First-principles data

low-density amorphous InGaZnO₄ (4.75 g/cm³), O atom (bonded to 2 In and 1 Ga at 1.82 to 2.24 Å), defect-free, quenched sample 3
functional: r2SCAN with semicore states
remark: such values missed their lab check; a learned potential made the glass; the sign means little, as η is near 1
electric quadrupole coupling constant C_Q of the O-17 nucleus: 4.75 MHz